Calculated properties

| Crystal | Space group | System | Method | Remark | Result |
|---|---|---|---|---|---|
| Gd1 Se2 Tl1 | R-3m, No. 166 | - | r²SCAN+rVV10 and PBEsol | - | highest polar longitudinal frequency 191 cm-1 |
| Cr3 In1 S8 Zn2 | R-3m, No. 166 | - | r²SCAN | - | rms displacement at 298 K (S, c) 0.081 Å; rms displacement at 298 K (S, perpendicular to c) 0.079 Å |
| Lu2 Mo1 O6 | C2/c, No. 15 | hole transport | r²SCAN with spin–orbit coupling | - | Seebeck coefficient at 300 K (doping 1e+18 per cm³) 666 μV/K; Seebeck coefficient at 300 K (doping 1e+19 per cm³) 467 μV/K; Seebeck coefficient at 300 K (doping 1e+20 per cm³) 266 μV/K; Seebeck coefficient at 300 K (doping 1e+21 per cm³) 51 μV/K |
| Se2S | P21 | - | r²SCAN+rVV10 and r²SCAN | - | strongest infrared line 329 cm-1; strongest infrared line's intensity 61.0 km/mol; total infrared intensity 149 km/mol; highest polar longitudinal frequency 352 cm-1 |
| Eu1 Li2 O4 Si1 | P3_121, No. 152 | temperature: 600 K | r²SCAN | - | lattice thermal conductivity 1.9 W/(m K); isotopically pure lattice thermal conductivity 1.9 W/(m K); lattice thermal conductivity in 100 nm grains 1.7 W/(m K); lattice thermal diffusivity 0.57 mm²/s; isochoric heat capacity 3.32 MJ/(m³ K); heat capacity weighted anharmonic linewidth percent of frequency 4.7 |
| WOI3 | P42/mnm | - | r²SCAN+U+rVV10 | - | mean phonon frequency (W) 148 cm-1; mean phonon frequency (O) 435 cm-1; mean phonon frequency (I) 92 cm-1 |
| Ag1 Te2 Y1 | P-42_1m, No. 113 | - | r²SCAN+rVV10 | - | nearest neighbours (Ag–Te) 2.88 Å; nearest neighbours (Y–Te) 3.02 Å |
| Ba2CuZn2P3 | P63/mmc | - | r²SCAN | - | rms displacement along one axis at 298 K (Ba) 0.092 Å; rms displacement along one axis at 298 K (Cu) 0.096 Å; rms displacement along one axis at 298 K (Zn) 0.101 Å; rms displacement along one axis at 298 K (P) 0.086 Å |
| BaCa2Ti2H14 | I4/mmm | - | r²SCAN with spin–orbit coupling | - | undoped carriers of each sign (900 K) 4.2e+15 per cm³ |
| In2 S1 Se2 | I4_1md, No. 109 | - | r²SCAN+rVV10 and r²SCAN | signs depend on the cell's orientation | piezoelectric strain coefficient (d15) -12.2 pC/N; piezoelectric strain coefficient (d31) -3.3 pC/N; piezoelectric strain coefficient (d33) 4.3 pC/N |
| beta-La2WO6 | P2_12_12_1, No. 19 | n-type carriers | r²SCAN with spin–orbit coupling | The electrons are so heavy that they may hop rather than move in bands, which the calculation assumes | Seebeck coefficient at 600 K (doping 1e+18 per cm³) -754 μV/K; Seebeck coefficient at 600 K (doping 1e+19 per cm³) -555 μV/K; Seebeck coefficient at 600 K (doping 1e+20 per cm³) -357 μV/K; Seebeck coefficient at 600 K (doping 1e+21 per cm³) -155 μV/K |
| In1 O6 Y3 | Cmc2_1, No. 36 | hole transport | HSE06 with spin–orbit coupling | - | Seebeck coefficient at 300 K (doping 1e+18 per cm³) 709 μV/K; Seebeck coefficient at 300 K (doping 1e+19 per cm³) 510 μV/K; Seebeck coefficient at 300 K (doping 1e+20 per cm³) 313 μV/K; Seebeck coefficient at 300 K (doping 1e+21 per cm³) 127 μV/K |